Computed values

interstitial Pd in a-SiN:H with 20 at.% H, charge 0 e, most stable site in each amorphous cell, cell-averaged by DD-PBE0 on r²SCAN geometries (remark: not checked against measurements; the glass is a bond-switching model; the guest binds to a flaw of the glass in some cells) => dissolution energy with respect to a free Pd atom -2.00 eV
otherwise H-covered Si(110), loss peak (mostly the antisymmetric C-H stretch of CH3 bonded to Si) in the infrared difference spectrum (after less before, reacting groups only, field normal to the surface, 20 cm-1 line width) of the step SiH2CH3* → SiH* + CH4(g) (at two bonded surface atoms (Si-SiH2CH3 and Si-H)), 1.3 nm² cell by r²SCAN+rVV10 (remark: not checked against measurements; the product may have lower forms) => per-cell reduction in infrared intensity I_IR, from peak height as a single-line equivalent 1.4 km/mol
an O vacancy with added H near the interface of orthorhombic HfO2(100) on amorphous SiO2, 0.7 Å into the orthorhombic HfO2 from interface 1 by HISS (remark: one site in one model; a metastable level in HSE06; the passivant doesn't stay bonded at the defect; the defect moves or rebonds away from this site; its depth differs with its charge; the same calculation in HSE06 missed its lab check) => (+3/+2) charge transition level above the VBM of orthorhombic HfO2 6.41 eV
a Si vacancy near the interface of pseudomorphic Si0.5Ge0.5 on Si(001), 7.5 Å into the Si from interface 1, at a site bonded to 4 Si by HSE06 (remark: one site in one model; one charge is only metastable; this method missed its lab check) => optical (vertical) defect level for charge +2 → +1, referenced to the valence band edge of Si0.5Ge0.5 -0.30 eV, reorganisation energy released in charge state +1 after vertical charge transition from +2 0.11 eV, ΔQ = (Σ m_i ΔR_i²)^½ between charge states +2 and +1 4.1 amu^½ Å
fluorinated monoclinic HfO2(001), with 7.6 bridging F per nm², after adsorbing 1.9 HF per nm², removal of one surface atom as HfF4(g), 1.05 nm² cell by r²SCAN+rVV10 (remark: not checked against measurements; an upper bound; the starting surface has a lower form) => energy cost of removal at the easiest site found, with any ligands abstracted from the surface 5.54 eV
reaction hfac* → CHC(CF3)O* + CF3CO* on Ir(100), hfac: hexafluoroacetylacetonate by harmonic transition-state theory on optB88-vdW//rev-vdW-DF2 (remark: the same calculation in rev-vdW-DF2 missed its lab check on barriers) => log10 of the rate constant of the forward reaction in s⁻¹ at 200 °C 7.1, log10 of the rate constant of the forward reaction in s⁻¹ at 300 °C 8.2, log10 of the rate constant of the forward reaction in s⁻¹ at 400 °C 8.9, log10 of the reverse rate constant in s⁻¹ at 300 °C, per site at unit coverages 2.3
wurtzite AlN alloyed with Sr and Zr at 25% and 25% of the cation sites, respectively, zero external stress, single Al24Sr12Zr12N48 SQS cell, concerted ferroelectric switching via layered hexagonal geometry by LDA (remark: not checked against measurements) => energy barrier to polarisation reversal, ΔE_b 150.1 meV per formula unit, E_reversed − E_initial (dopants fixed in place) -2.2 meV per formula unit, spontaneous polarization P_s (half the switched charge along c) 94.8 μC/cm2
clean (100) surface of germanium with p(2×2) ordering of buckled dimers, C atom (bonded to H and 2 C, and to Ge of the surface) of intact adsorbed Pt(MeCp)Me3, adsorption density 0.78 nm⁻² by HSE06 ΔSCF on r²SCAN+rVV10 geometries (remark: not checked against measurements; partly dissociated, with a bond stretched by over 18%; at best metastable, as a reacted form is lower) => core-level C 1s binding-energy shift (relative to C bonded to H, 2 C and Pt in gaseous Pt(MeCp)Me3, 1.41, 1.43 and 2.33 Å from its heavy neighbours) -1.12 eV
breaking of the silicon–silicon bond in SiF3-Si(SiH3)2GeH3 (a molecular model of SiGe) by the HF2⁻ ion in water, microsolvated by 3 extra waters, 1 mol/L etchant, associative route by PBE0-D3(BJ)/SMD//B3LYP-D4 (remark: this method missed its lab check; the change with temperature is unreliable) => base-10 logarithm of the per-bond Eyring rate in s⁻¹ at 80 °C and an etchant concentration of 1 mol L⁻¹ 6.7
CO2 adsorbed on GaN(0001), with OH on three in four of the top Ga atoms and H2O on the rest, coverage 0.95 per nm², intact by rev-vdW-DF2//r²SCAN+rVV10 (remark: not checked against measurements; the slab has an unscreened polarization field; the surface is metastable, as it has a lower form; at best metastable, as a reacted form is lower in r2SCAN+rVV10) => adsorption energy (negative if bound) -0.25 eV
gaseous ScCl2(NEt2), name: dichloro(diethylamido)scandium by ωB97M-V//ωB97X-D3(BJ) (remark: not checked against measurements) => VIE 8.37 eV, IE_ad 7.82 eV, E(neutral) − E(anion) with both at the neutral equilibrium geometry 0.28 eV, adiabatic electron affinity 1.12 eV, negative-ion vertical detachment energy 1.37 eV
hexagonal MoC (molybdenum monocarbide) in P-6m2, #187, In in solid solution, chemical-potential range limited by precipitation of the pure elements or by vacancies forming spontaneously, without other compounds as competing phases by r2SCAN (remark: this method missed its lab check; this route is in doubt) => activation energy for Mo-vacancy-mediated diffusion at equilibrium under Mo-rich conditions, referenced to the most stable site 8.67 eV, Mo-rich equilibrium activation enthalpy of diffusion via V_C, with its most stable site as the zero of energy 7.57 eV, C-rich equilibrium activation enthalpy of diffusion via V_Mo, with its most stable site as the zero of energy 8.24 eV, activation energy for C-vacancy-mediated diffusion at equilibrium under C-rich conditions, referenced to the most stable site 8.85 eV
Mg/Ta co-doped rocksalt GaN with 16.7% Mg and 8.33% Ta on the cation sites, unstressed, disorder represented by a single Ga36Mg8Ta4N48 quasirandom cell by r²SCAN+rVV10 => effective coordination number of N 5.8, average length of bonds to N 2.118 angstrom
diffusion of subsurface H toward the Mo(111) surface, H_sub → H_ads at 1.9 atoms nm⁻², minimum-energy sites, subsurface site taken within the first 2.15 Å by RPBE on rescaled rev-vdW-DF2 geometries (remark: the same calculation in rev-vdW-DF2 missed its lab check; run without spin, though it may be magnetic) => ZPE-uncorrected overall barrier 0.38 eV
amorphous Ga-Zn oxide (Ga:Zn = 1:5), O atom (bonded to 4 Zn; 2.59 Å from the defect) at an O vacancy holding one H (charge -1; as H on metal; the missing O was bonded to 2 Ga and 1 Zn; nearest metals Ga at 1.4 Å, Ga at 1.6 Å, Zn at 1.7 Å, Zn at 3.2 Å and Zn at 3.3 Å) by r2SCAN (remark: such values missed their lab check; a learned potential made the glass; it may ionize in a larger cell; metals trap two of the electrons, and in HSE06 such forms are almost never as stable as charge +1) => ¹⁷O NMR quadrupolar coupling parameter C_Q -2.18 MHz, quadrupolar asymmetry parameter η_Q 0.63
α-cristobalite SiO2(101) slab bearing 4.9 single silanols (≡Si-OH) per square nanometer of surface, band of the O-H stretch of hydrogen-bonded OH bonded to Al and Si (one mode per cell) at the reacting site after the step O-SiMe3* + AlCl3 → O-AlCl2* + SiMe3Cl (earlier: SiMe3(NMe2) binds at O-H and loses NMe2 as HNMe2), supercell cross-section 1.6 nm² by rev-vdW-DF2 (remark: the product may have lower forms) => ⟨d⟩ of the stretching bonds 1.008 angstrom
the reaction Hf(N(CH3)2)2(NH3)(Cp)* → Hf(HN(CH3)2)(N(CH3)2)(NH2)(Cp)* on Hf/N-terminated HfN(100) by optB88-vdW//rev-vdW-DF2 (remark: the same calculation in rev-vdW-DF2 missed its lab check; a much lower path may exist; further bonds break past the saddle) => forward barrier E_a,fwd, referenced to the adsorbed reactant 1.33 eV
cubic HfC (hafnium monocarbide) in Fm-3m, #225, substitutional Ge impurity at the Hf site by optB86b-vdW on r²SCAN geometries (remark: not checked against measurements) => dissolution energy of Ge with elemental bulk Ge and Hf as reference states 6.61 eV
rutile germanium oxide, complex formed by a substitutional Ga impurity at the Ge site and a substitutional Ga impurity at the Ge site, charge 0, spin 1, about Cs symmetry, nucleus: O with 3 Ge at 1.89 to 1.90 Å, 4.9 Å from the atom with the most spin, mean of 2 alike by HSE06 => N_p↑ − N_p↓ in the atom's PAW sphere 0.027 electrons
F⁻-induced Ge-Si bond rupture with NH4⁺ present in the GeH2(OH)-SiH3 cluster model of SiGe in aqueous media, extra explicit H2O: 3, etchant: 1 mol/L, preassociated, mechanism: associative by ωB97M-V/SMD//B3LYP-D4 (remark: this method missed its lab check; ωB97M-V's barriers for Ge and SiGe are far above those from measured etch rates) => gas-phase electronic contribution to ΔG‡ at 25 °C 113.5 kJ mol⁻¹, continuum solvation contribution to ΔG‡ at 25 °C -22.0 kJ mol⁻¹, zero-point correction to the Gibbs free energy barrier at 25 °C -7.3 kJ mol⁻¹, thermal enthalpy term ΔH‡_therm of the Gibbs energy of activation at 25 °C 0.5 kJ mol⁻¹, entropy correction (-TΔS) to the Gibbs activation energy at 25 °C 50.3 kJ mol⁻¹
cubic La2O3 in Ia-3, P on La's site, on the 8a site with 6 O neighbours at a mean 2.45 Å, with the pure elements as reservoirs by r²SCAN with HSE06 band edges (remark: not checked against measurements) => defect formation energy at mid-gap 4.08 eV, energetically most favorable charge state, Fermi level halfway between VBM and CBM 2 e
Pca2₁ HfO2 with 12.5% Ce on the cation sites, (111) film, +2% biaxial strain, one Hf28Ce4O64 SQS, lowest-barrier unconstrained switching path found, 32 f.u. by HSE06 on r²SCAN+rVV10 geometries (remark: not checked against measurements) => energy barrier to polarisation reversal, ΔE_b 38.8 meV per formula unit
otherwise H-passivated Ge(001)-2×1 surface, reaction F* + H* → HF(g) (recombinative desorption) at neighbouring atoms of two dimers in one row (Ge-F and Sn-H), periodic surface cell, 2.56 nm² by RPBE//r²SCAN+rVV10 (remark: r2SCAN+rVV10 missed its lab check on barriers) => activation energy 1.40 eV, reverse barrier from the adsorbed products 0.47 eV, energetic span δE, max(E_j − E_i) with state j after state i, desorption included 1.40 eV
otherwise clean Si(001)-(2×1), reaction I* + H* → HI(g) (recombinative desorption) at neighbouring atoms of two dimers in one row (Si-I and Ge-H), slab area 2.36 nm² per cell by RPBE//r²SCAN+rVV10 (remark: r2SCAN+rVV10 missed its lab check on barriers; a state with two lone dangling bonds may have a lower, spin-polarized form; no saddle was found) => activation energy 1.54 eV